Computed values

Crystal	Case	Method	Remark	Result
Ir(acac)(CO)2* dissociation on Ir(111) (forming Ir(CO)2* + acac*)	acac: acetylacetonate	optB88-vdW//rev-vdW-DF2	this method puts whole depositions too far uphill	ΔE_rxn (species adsorbed separately) 0.43 eV
reaction Ru(dmpd)* + O* → Ru* + CH3C(CH2)CHC(CH2)(CH3)O* on Ru(10-15)	dmpd: 2,4-dimethylpentadienyl	optB88-vdW//rev-vdW-DF2	this method puts whole depositions too far uphill	ΔE_rxn (species adsorbed separately) 1.60 eV
Si(111) surface with each topmost Si atom bonded to one H atom	etch step (*Si)SiI3 → *SiI + SiI2(g) (SiI2 leaving), cell area 1.15 nm²	HSE06-D3(BJ)//r2SCAN+rVV10	r2SCAN+rVV10 missed its lab check on desorption	reaction energy E_rxn with the separated products as the final state 1.89 eV
reaction MoHCp(CO)3* + H* → MoH(CO)3* + CpH* on Mo(110)	-	RPBE//rev-vdW-DF2	this method puts whole depositions too far uphill	ΔE_rxn (species adsorbed separately) 0.72 eV
dissociation of adsorbed Ni(CH3CH(CH3)NCHCHNC(CH3)CH3) into adsorbed Ni and adsorbed CH3CH(CH3)NCHCHNC(CH3)CH3 on Ni/Si-terminated NiSi(111)	-	RPBE//rev-vdW-DF2	this method puts whole depositions too far uphill; the surface itself rearranges	ΔE_rxn (species adsorbed separately) -0.44 eV
(101) face of α-cristobalite (SiO2) bearing 4.9 single silanols (≡Si–OH) per square nanometre	reaction O-SiH3* + NH2 → O-SiH2* + NH3 (hydrogen abstraction by a radical; following O-H* + SiH3(NiPr2) → O-SiH3* + HNiPr2; the grafted Si is bonded to one O of the surface), cell area 1.63 nm²	RPBE//r2SCAN+rVV10	not checked against measurements	ΔE from infinitely separated reactants to infinitely separated products -0.86 eV; relative energy of the adsorbed product state before desorption (separated reactants = 0) -1.09 eV; gaseous product desorption energy 0.24 eV
bare amorphous InGaZnO4 surface	etch step *Ga + *OH + HCl(g) → *Ga-Cl + H2O(g) (HCl turning OH into H2O, with its Cl going to Ga; once the site has reacted with 1 HCl), 1.16 nm² supercell	rev-vdW-DF2//r2SCAN+rVV10	not checked against measurements; one patch of a glass that a learned potential made; other bonds change too	ΔE_rxn (separated reactants → separated products, most favourable site found) -0.62 eV
*CH3COH → *CH3CO + *H over Rh(111)	-	optB88-vdW//rev-vdW-DF2	not checked against measurements	ΔE_rxn (species adsorbed separately) -0.57 eV
reaction Ti(CH3)(NH3)Cp2* → Ti(CH3)(NH2)Cp2* + H* on N/Ti-terminated TiN(100)	-	rev-vdW-DF2	this method puts whole depositions too far uphill	ΔE_rxn (species adsorbed separately) -0.21 eV
amorphous HfO2 with 6.7 OH per nm²	reaction O-H* + HfCp2Cl2 → O-Hf(C5H5)2Cl* + HCl (HfCp2Cl2 = dichlorobis(cyclopentadienyl)hafnium) at a full inhibitor layer of bis(dimethylamino)dimethylsilane (bound by SiMe2(NMe2)2 + H* → SiC4H12N* + C2H7N; 1.7 per nm²), less one molecule per cell,, 1.19 nm² cell	rev-vdW-DF2//r2SCAN+rVV10	not checked against measurements; one patch of a glass that a learned potential made	overall energy change of reaction from isolated reactants to isolated products 0.08 eV
amorphous Al2O3 with 7.2 OH/nm²	reaction O-H* + Ru(cymene)(chd) → O-Ru(cymene)(chd·H)* (Ru(cymene)(chd) = (1,3-cyclohexadiene)(p-cymene)ruthenium), surface cell area 1.11 nm²	HSE06-D3(BJ)//r2SCAN+rVV10	not checked against measurements; one patch of a glass that a learned potential made; the slab has a lower form	reaction energy with the products still adsorbed, referenced to the separated reactants -0.53 eV
amorphous HfAl2O5 network	reaction Al-O + NH3 → Al-NH2 + H-O of one molecule with one Al-O bond, at one typical 1.79 Å bond of the attacked AlO4 unit, leaving O shared by 1 Al and 2 Hf, its other bonds at 120° and 128° to this one	rev-vdW-DF2 on r2SCAN+rVV10 geometries	the same calculation in r2SCAN+rVV10 missed its lab check on reaction energies; a learned potential made the glass; other bonds change too; the search is unsure in glasses with a metal; the attacked bond doesn't fully break	reaction energy relative to the gas-phase molecule and the pristine glass (negative = exothermic) 1.83 eV